{"compound": "MgHgZn2Te4", "space_group": "P3m1, trigonal", "system": "(0001) plane strained biaxially by -1%", "method": "PET-OMat-S (machine-learned potential)", "mean atomic volume [A^3/atom]": 32.1}
{"compound": "MgAs2", "space_group": "I4122, tetragonal", "method": "PET-MAD-S 1.6 (machine-learned potential)", "bulk modulus B [GPa]": 38}
{"compound": "TaTiW2", "space_group": "Fm-3m, cubic", "method": "HISS", "density of electronic states g(E) within roughly 0.2 eV on either side of the Fermi level [states/eV per atom]": 0.952, "mean Fermi velocity ⟨v_F⟩ [10⁵ m/s]": 6.336}
{"compound": "PtPdSi", "space_group": "P4/nmm, tetragonal", "method": "r2SCAN-L", "density of electronic states g(E) within roughly 0.2 eV on either side of the Fermi level [states/eV per atom]": 0.151}
{"compound": "Sr2MgH6", "space_group": "P-3m1, trigonal", "method": "r2SCAN", "ΔE_f [eV atom⁻¹]": -0.54}
{"compound": "ordered Ba0.75Sr0.25Sn2", "space_group": "Pmn21, orthorhombic", "method": "PET-OMAD-S (machine-learned potential)", "bulk modulus B [GPa]": 24}
{"compound": "LaSc2In", "space_group": "P4/mmm, tetragonal", "system": "constrained to the LaY2In lattice", "method": "r2SCAN", "frequency of the lowest Γ-point optical mode (negative values denote imaginary frequencies) [cm^-1]": 65.91}
{"compound": "ZrCu2Ni2Ga", "space_group": "Imm2", "system": "-1% biaxial strain in the (001) plane", "method": "r2SCAN", "calculated bandgap energy [eV]": 0.00}
{"compound": "TeO3", "space_group": "Pnna", "method": "PBEsol", "direction-averaged optical dielectric constant": 4.239, "n_∞ (orientational average)": 2.059}
{"compound": "La2InGe3Al4", "space_group": "Amm2, orthorhombic", "method": "HSE06", "calculated bandgap energy [eV]": 0.00}
{"compound": "MgHgZn2Se4", "space_group": "P-4m2, tetragonal", "system": "(001) plane strained biaxially by -4.5%", "method": "HSE06", "frequency of the lowest Γ-point optical mode (negative values denote imaginary frequencies) [cm^-1]": 26.42}
{"compound": "BaLuTe2", "space_group": "R-3m, rhombohedral", "method": "MACE-MPA-0 (machine-learned potential)", "Hill shear modulus [GPa]": 21.65, "VRH Young's modulus [GPa]": 55.31, "elastic stiffness constant C11 [GPa]": 65.81, "elastic stiffness constant C12 [GPa]": 20.77, "elastic stiffness constant C13 [GPa]": 34.83, "elastic stiffness constant C33 [GPa]": 60.84}